{"compound": "Nb1 O5 V1", "space_group": "P4/nmm", "method": "rev-vdW-DF2", "E_onset (α = 10 μm⁻¹) [eV]": 2.478, "reflectance at 589 nm [%]": 24.50, "RI at 589 nm": 2.953, "extinction coefficient k at 589 nm": 0.135, "RI at 193 nm": 1.976, "extinction coefficient k at 193 nm": 1.409}
{"compound": "In1 Na4 S8 Sc1 Y2", "space_group": "C2/m", "system": "+3% biaxial strain in the (100) plane", "method": "Hartree-Fock", "E_onset (α = 10 μm⁻¹) [eV]": 9.599, "reflectance at 589 nm [%]": 8.017, "RI at 589 nm": 1.790, "extinction coefficient k at 589 nm": 0.000, "RI at 193 nm": 1.955, "extinction coefficient k at 193 nm": 0.000}
{"compound": "MgZnGa2Al2O8", "space_group": "Imm2", "system": "-1.5% biaxial strain in the (001) plane, other dimensions held", "method": "mTASK", "E_onset (α = 10 μm⁻¹) [eV]": 6.878, "reflectance at 589 nm [%]": 6.207, "RI at 589 nm": 1.664, "extinction coefficient k at 589 nm": 0.000, "RI at 193 nm": 1.870, "extinction coefficient k at 193 nm": 0.103}
{"compound": "S6 Se2 Ti1 Zr3", "space_group": "R3̄m", "method": "r²SCAN", "E_onset (α = 10 μm⁻¹) [eV]": 1.655, "reflectance at 589 nm [%]": 42.36, "RI at 589 nm": 3.612, "extinction coefficient k at 589 nm": 1.948, "RI at 193 nm": 1.634, "extinction coefficient k at 193 nm": 1.768}
{"compound": "Ca2 O6 Ti1 Zr1", "space_group": "P4/mmm", "method": "GW (G0W0 from r²SCAN)", "E_onset (α = 10 μm⁻¹) [eV]": 5.035, "reflectance at 589 nm [%]": 12.29, "RI at 589 nm": 2.079, "extinction coefficient k at 589 nm": 0.000, "RI at 193 nm": 2.091, "extinction coefficient k at 193 nm": 1.051}
{"compound": "monoclinic Ba₂BiTaO₆", "system": "-0.75% uniaxial strain along [001]", "method": "GGA-PBEsol", "E_onset (α = 10 μm⁻¹) [eV]": 3.161, "reflectance at 589 nm [%]": 19.85, "RI at 589 nm": 2.607, "extinction coefficient k at 589 nm": 0.000, "RI at 193 nm": 1.790, "extinction coefficient k at 193 nm": 1.327}
{"compound": "O6 Sb2 Te1", "space_group": "Ccce", "method": "Hartree-Fock", "E_onset (α = 10 μm⁻¹) [eV]": 9.830, "reflectance at 589 nm [%]": 8.840, "RI at 589 nm": 1.846, "extinction coefficient k at 589 nm": 0.000, "RI at 193 nm": 1.995, "extinction coefficient k at 193 nm": 0.000}
{"compound": "Cu2 Sb1 Te4 Y1", "space_group": "P2/m", "method": "evGW@r²SCAN", "E_onset (α = 10 μm⁻¹) [eV]": 2.061, "reflectance at 589 nm [%]": 46.53, "RI at 589 nm": 5.216, "extinction coefficient k at 589 nm": 0.614, "RI at 193 nm": 1.446, "extinction coefficient k at 193 nm": 1.938}
{"compound": "Ba1 Hf1 N2 O8", "space_group": "P3̄m1", "method": "HSE", "E_onset (α = 10 μm⁻¹) [eV]": 6.320, "reflectance at 589 nm [%]": 7.449, "RI at 589 nm": 1.751, "extinction coefficient k at 589 nm": 0.000, "RI at 193 nm": 2.180, "extinction coefficient k at 193 nm": 0.196}
{"compound": "As1 Ge1 S3", "space_group": "C2/m", "method": "GW (G0W0 from PBE)", "E_onset (α = 10 μm⁻¹) [eV]": 2.754, "reflectance at 589 nm [%]": 29.31, "RI at 589 nm": 3.361, "RI at 193 nm": 1.842, "extinction coefficient k at 193 nm": 2.053, "experiment": "As1 Ge1 S3 (amorphous): refractive index 2.28 (at 632.8 nm, after light exposure, film under 100 nm thick, ellipsometry)"}
{"compound": "CsKTeF6", "space_group": "P312", "method": "GGA-PBEsol", "E_onset (α = 10 μm⁻¹) [eV]": 4.300, "reflectance at 589 nm [%]": 5.590, "RI at 589 nm": 1.619, "extinction coefficient k at 589 nm": 0.000, "RI at 193 nm": 1.637, "extinction coefficient k at 193 nm": 0.001}
{"compound": "GaAl4P4As", "space_group": "R3m", "system": "+2.4% shear strain between [0001] and [11-20]", "method": "r²SCAN", "E_onset (α = 10 μm⁻¹) [eV]": 3.462, "reflectance at 589 nm [%]": 26.61, "RI at 589 nm": 3.131, "extinction coefficient k at 589 nm": 0.001, "RI at 193 nm": 1.618, "extinction coefficient k at 193 nm": 3.005}
{"compound": "Cd3 Hg1 S4", "space_group": "Amm2", "system": "-1.5% biaxial strain in the (010) plane", "method": "HSE", "E_onset (α = 10 μm⁻¹) [eV]": 3.315, "reflectance at 589 nm [%]": 18.93, "RI at 589 nm": 2.528, "extinction coefficient k at 589 nm": 0.163, "RI at 193 nm": 2.370, "extinction coefficient k at 193 nm": 1.083}
{"compound": "Ge1 K1 Rh1 S4", "space_group": "Imma", "system": "on the lattice of AgRhGeS4", "method": "r²SCAN", "E_onset (α = 10 μm⁻¹) [eV]": 2.082, "reflectance at 589 nm [%]": 34.40, "RI at 589 nm": 3.765, "extinction coefficient k at 589 nm": 0.502, "RI at 193 nm": 2.183, "extinction coefficient k at 193 nm": 1.697}
{"compound": "Al1 N8 Sc1 Y6", "space_group": "P2/m", "method": "r²SCAN", "E_onset (α = 10 μm⁻¹) [eV]": 1.637, "reflectance at 589 nm [%]": 27.80, "RI at 589 nm": 3.000, "extinction coefficient k at 589 nm": 0.788, "RI at 193 nm": 2.546, "extinction coefficient k at 193 nm": 1.230}
{"compound": "Ca1 O8 P2 Ti1", "space_group": "C2/m", "system": "+3.6% biaxial strain in the (100) plane", "method": "HSE", "E_onset (α = 10 μm⁻¹) [eV]": 4.593, "reflectance at 589 nm [%]": 8.440, "RI at 589 nm": 1.819, "extinction coefficient k at 589 nm": 0.000, "RI at 193 nm": 1.813, "extinction coefficient k at 193 nm": 0.498}
{"compound": "Al1 Po2 Tl1", "space_group": "I4/mcm", "system": "+4.5% biaxial strain in the (001) plane, other dimensions held", "method": "HSE", "E_onset (α = 10 μm⁻¹) [eV]": 1.942, "reflectance at 589 nm [%]": 35.09, "RI at 589 nm": 3.783, "extinction coefficient k at 589 nm": 0.661, "RI at 193 nm": 1.492, "extinction coefficient k at 193 nm": 2.165}
{"compound": "Al3 As4 In3 Sb2", "space_group": "P3m1", "method": "HSE", "E_onset (α = 10 μm⁻¹) [eV]": 2.406, "reflectance at 589 nm [%]": 32.78, "RI at 589 nm": 3.656, "extinction coefficient k at 589 nm": 0.278, "RI at 193 nm": 1.277, "extinction coefficient k at 193 nm": 2.591}
{"compound": "As1 O5 V1", "space_group": "P4/nmm", "method": "TASK", "E_onset (α = 10 μm⁻¹) [eV]": 3.414, "reflectance at 589 nm [%]": 13.05, "RI at 589 nm": 2.131, "extinction coefficient k at 589 nm": 0.000, "RI at 193 nm": 2.584, "extinction coefficient k at 193 nm": 1.079}
{"compound": "BeCu2GeS4", "space_group": "I-4", "method": "evGW@r²SCAN", "E_onset (α = 10 μm⁻¹) [eV]": 2.993, "reflectance at 589 nm [%]": 22.76, "RI at 589 nm": 2.825, "extinction coefficient k at 589 nm": 0.000, "RI at 193 nm": 2.884, "extinction coefficient k at 193 nm": 1.448}
{"compound": "post-perovskite MgGeO3", "space_group": "Cmcm", "system": "-1% biaxial strain in the (100) plane", "method": "r²SCAN", "E_onset (α = 10 μm⁻¹) [eV]": 5.314, "reflectance at 589 nm [%]": 9.855, "RI at 589 nm": 1.915, "extinction coefficient k at 589 nm": 0.000, "RI at 193 nm": 2.150, "extinction coefficient k at 193 nm": 0.225, "experiment": "unstrained MgGeO3 (phase not stated): refractive index 1.741 (at 589 nm, least principal value)"}
{"compound": "Mg1 Pb1 Se6 Sn4", "space_group": "C2/m", "method": "r²SCAN", "E_onset (α = 10 μm⁻¹) [eV]": 1.349, "reflectance at 589 nm [%]": 52.51, "RI at 589 nm": 4.931, "extinction coefficient k at 589 nm": 2.521, "RI at 193 nm": 1.123, "extinction coefficient k at 193 nm": 1.505}
{"compound": "Pb6 S2 Se1 Te3", "space_group": "C2/m", "system": "+0.75% biaxial strain in the (001) plane", "method": "HSE", "E_onset (α = 10 μm⁻¹) [eV]": 1.776, "reflectance at 589 nm [%]": 53.26, "RI at 589 nm": 6.104, "extinction coefficient k at 589 nm": 1.333, "RI at 193 nm": 0.857, "extinction coefficient k at 193 nm": 1.463}
{"compound": "C1 Si1", "space_group": "P3m1", "method": "GGA-PBEsol", "E_onset (α = 10 μm⁻¹) [eV]": 4.484, "reflectance at 589 nm [%]": 22.99, "RI at 589 nm": 2.842, "extinction coefficient k at 589 nm": 0.000, "RI at 193 nm": 4.030, "extinction coefficient k at 193 nm": 2.061, "experiment": "C1 Si1 (hexagonal, P63mc): refractive index 2.63 (300 K)"}
{"compound": "PNbO4", "space_group": "C2/c", "method": "TASK", "E_onset (α = 10 μm⁻¹) [eV]": 3.540, "reflectance at 589 nm [%]": 13.08, "RI at 589 nm": 2.133, "extinction coefficient k at 589 nm": 0.000, "RI at 193 nm": 2.062, "extinction coefficient k at 193 nm": 0.978}
{"compound": "HfZr3O8", "space_group": "I-42m", "system": "+1.5% biaxial strain in the (100) plane, other dimensions held", "method": "HSE", "remark": "doubtful: the differences between the cells may be largely numerical noise or rounding", "E_onset (α = 10 μm⁻¹) [eV]": 5.893, "extinction coefficient k at 193 nm": 0.457}
{"compound": "As1 Ir1 Te1", "space_group": "Pca2₁", "method": "HSE", "E_onset (α = 10 μm⁻¹) [eV]": 2.441, "reflectance at 589 nm [%]": 39.40, "RI at 589 nm": 4.371, "extinction coefficient k at 589 nm": 0.080, "RI at 193 nm": 2.086, "extinction coefficient k at 193 nm": 2.589}
{"compound": "Bi1 F3", "space_group": "P6₃/mmc", "system": "at 2.5 GPa", "method": "HSE", "E_onset (α = 10 μm⁻¹) [eV]": 6.885, "reflectance at 589 nm [%]": 8.274, "RI at 589 nm": 1.808, "extinction coefficient k at 589 nm": 0.000, "RI at 193 nm": 2.354, "extinction coefficient k at 193 nm": 0.000, "experiment": "Bi1 F3 (cubic, Fm-3m) at ambient pressure: refractive index 1.74 (at 589 nm)"}
{"compound": "Ba3 Mo1 O6", "space_group": "C2/m", "method": "HSE", "E_onset (α = 10 μm⁻¹) [eV]": 4.171, "reflectance at 589 nm [%]": 15.33, "RI at 589 nm": 2.287, "extinction coefficient k at 589 nm": 0.000, "RI at 193 nm": 1.644, "extinction coefficient k at 193 nm": 0.643}
{"compound": "RbAlS2", "space_group": "P42/m", "method": "HSE", "E_onset (α = 10 μm⁻¹) [eV]": 5.490, "reflectance at 589 nm [%]": 6.775, "RI at 589 nm": 1.704, "extinction coefficient k at 589 nm": 0.000, "RI at 193 nm": 2.309, "extinction coefficient k at 193 nm": 0.425}
{"compound": "Br8 Sn1 Sr2", "space_group": "C2/m", "method": "HSE", "E_onset (α = 10 μm⁻¹) [eV]": 3.667, "reflectance at 589 nm [%]": 12.30, "RI at 589 nm": 2.078, "extinction coefficient k at 589 nm": 0.056, "RI at 193 nm": 2.484, "extinction coefficient k at 193 nm": 0.605}
{"compound": "rhombohedral S", "space_group": "R3̄", "system": "-2.25% biaxial strain in the (11-20) plane", "method": "DD-r²SCANH", "E_onset (α = 10 μm⁻¹) [eV]": 4.769, "reflectance at 589 nm [%]": 16.23, "RI at 589 nm": 2.349, "extinction coefficient k at 589 nm": 0.000, "RI at 193 nm": 2.479, "extinction coefficient k at 193 nm": 1.545, "experiment": "unstrained S (amorphous): refractive index 1.998 (at 589 nm, 298 K)"}